Calculated properties

PBEsol on r²SCAN geometries run on InP (space group F4̄3m), anti-phase boundary on the (110) plane, with in-plane displacement from the ideal configuration, normal strain ε⊥ = −3%, including work against constant σ⊥ (remark: not checked against measurements) finished: fault energy per unit area = 386 mJ/m²
scalar-relativistic ωB97M-V run on an isolated pair of neutral Mn and Cd atoms, lowest electronic state found, relative to the separate atoms (remark: not checked against measurements) finished: interaction energy at a separation of 0.7 Å = 583.3 eV, interaction energy at a separation of 0.8 Å = 347.5 eV, interaction energy at a separation of 0.9 Å = 218.4 eV, interaction energy at a separation of 1 Å = 142.6 eV, interaction energy at a separation of 1.1 Å = 95.62 eV, interaction energy at a separation of 1.2 Å = 64.89 eV